Calculations on NiAs₂O₄ (space group P4₂/mbc) with derived from displacements and Berry phases for the dielectric response (r2SCAN+U) yield a lowest polar transverse optical phonon frequency ω_TO of 111 1/cm.
Calculations on Cu(BF₄)F (space group P4/n) with derived from displacements and Berry phases for the dielectric response (r2SCAN+U+rVV10) yield a lowest polar transverse optical phonon frequency ω_TO of 133 1/cm.
With derived from displacements and Berry phases for the dielectric response (r2SCAN+U), we obtain for Ba₆SrNi₂O₉ (space group I4mm) a lowest polar transverse optical phonon frequency ω_TO of 31 1/cm.
With derived from displacements and Berry phases for the dielectric response (r2SCAN+U), we obtain for Na₂NiTiO₄ (space group P2/c) a lowest polar transverse optical phonon frequency ω_TO of 157 1/cm.
Calculations on Ra2BaNiO4 (space group P4/nmm) with derived from displacements and Berry phases for the dielectric response (r2SCAN+U) yield a lowest polar transverse optical phonon frequency ω_TO of 31 1/cm.
Calculations on LiCu₂GaTi₂O₈ (space group Imm2) with derived from displacements and Berry phases for the dielectric response (r2SCAN+U) yield a lowest polar transverse optical phonon frequency ω_TO of 97 1/cm.
With derived from displacements and Berry phases for the dielectric response (r2SCAN+U), we obtain for Mn₂TiO₆ (space group P4₂/mnm) a lowest polar transverse optical phonon frequency ω_TO of 133 1/cm.
With derived from displacements and Berry phases for the dielectric response (r2SCAN+U), we obtain for MnTiO₄ (space group Cmmm) a lowest polar transverse optical phonon frequency ω_TO of 158 1/cm.
With derived from displacements and Berry phases for the dielectric response (r2SCAN+U), we obtain for Ba3SrNiO5 (space group P4/nmm) a lowest polar transverse optical phonon frequency ω_TO of 31 1/cm.
With derived from displacements and Berry phases for the dielectric response (r2SCAN+U), we obtain for copper titanate (space group C2/m) a lowest polar transverse optical phonon frequency ω_TO of 148 1/cm.
With derived from displacements and Berry phases for the dielectric response (r2SCAN+U), we obtain for Mn₃TiO₈ (space group Pm) a lowest polar transverse optical phonon frequency ω_TO of 146 1/cm.
With derived from displacements and Berry phases for the dielectric response (r2SCAN+U), we obtain for Na10Cu5Ti4SnO20 (space group C2/m) a lowest polar transverse optical phonon frequency ω_TO of 133 1/cm.